Simulation summary

We ran Stillinger-Weber (force field) on a two-dimensional crystal of MoSSe (biaxially strained in plane by +1%) and found that its strain energy is 2.319 meV per atom and its average in-plane stress σ2D (+ tensile, − compressive) is 1.212 N/m.